DFT results

We ran DFT-PBEsol on LaAcK2O4 (P2/m) and found that its ε_s is 19.

When half-Heusler IrNbGe is calculated with DFT-PBEsol (remark: doubtful), the ε_s is 30.

We ran r²SCAN+D3(BJ)-ATM on BiBaPO6 (P312) and found that its ε_s is 12.

We ran DFT-PBEsol on ordered CaS0.5Se0.5 (P4/mmm) and found that its ε_s is 12.

We ran DFT-r2SCAN on Al4GeO8 (C2/m) (ε_[100] = +2%, uniaxial) and found that its ε_s is 8.

When ordered BeS0.5Se0.5 (I-42d) (at 8 GPa) is calculated with DFT-r2SCAN, the ε_s is 7.

When BaHSI (P63mc) is calculated with r²SCAN+D3(BJ)-ATM, the ε_s is 6.

When Zn2PBr (P-4m2) is calculated with DFT-PBEsol, the ε_s is 11.

When TiO2(B) (C2/m) (+1.5% shear strain between [001] and [010]) is calculated with DFT-PBEsol, the ε_s is 32. Measurements on unstrained TiO2 (phase not stated) find a static permittivity of 100 (same at 1 MHz).

We ran DFT-PBEsol on CsN3 (R-3m) and found that its ε_s is 5.

When CdZnBaO3 (Imm2) is calculated with DFT-r2SCAN, the ε_s is 36.

We ran DFT-PBEsol on H2CdO2 (Cm) and found that its ε_s is 9.

When thallium(I) orthovanadate (Tl3VO4) (Imm2) (ε_[100] = -0.75%, uniaxial) is calculated with DFT-r2SCAN, the ε_s is 21.

We ran DFT-r2SCAN on ordered LiTe0.75S0.25 (P1) (remark: doubtful) and found that its ε_s is 17.

We ran DFT-PBEsol on Na2InYI6 (R3) and found that its ε_s is 10.

When GaNaRb2I4 (P2/m) (cell parameters taken from K2NaGaI4) is calculated with DFT-r2SCAN, the ε_s is 9.

When Cs2RbGaF6 (R-3) is calculated with DFT-PBEsol, the ε_s is 9.

We ran DFT-PBEsol on Mg4S2SeTe (I-42m) and found that its ε_s is 7.

When Na3TlI4 (Cmmm) is calculated with r²SCAN+D3(BJ), the ε_s is 9.

We ran DFT-PBEsol on ZnHgBeSe3 (Imm2) (remark: doubtful) and found that its ε_s is 15.

When barium trisulfide (BaS3) (Aea2) is calculated with DFT-r2SCAN, the ε_s is 9.

When ordered In0.6Al0.4P (I-4m2) (+2% equibiaxial strain in (001)) is calculated with DFT-r2SCAN, the ε_s is 12.

We ran DFT-PBEsol on Mg2Si2P3Sb (C2) (cell parameters taken from Mg2Si2P3As) (remark: doubtful) and found that its ε_s is 13.

When Bi2TlO4F (C2/m) is calculated with DFT-PBEsol, the ε_s is 40.

When TlBa2IO6 (R-3) is calculated with r²SCAN+D3(BJ), the ε_s is 18.

When B3 beryllium sulfide is calculated with r²SCAN+D4, the ε_s is 7.

We ran DFT-PBEsol on CaInICl2 (Cmc21) and found that its ε_s is 15.

We ran DFT-r2SCAN on Al3Ga2P4As (Imm2) (-1.2% equibiaxial strain in (010)) and found that its ε_s is 10.

When AlGa2PO7 (Cm) is calculated with DFT-r2SCAN, the ε_s is 8.

When V2YLaO8 (I-4m2) (at 12 GPa) is calculated with DFT-r2SCAN, the ε_s is 10.

When GaAlY2O6 (P21/c) is calculated with DFT-PBEsol, the ε_s is 18.

We ran DFT-r2SCAN on Zn2CdSSe2 (Cm) (+3% strain along the [100] axis, no transverse cell relaxation) and found that its ε_s is 10.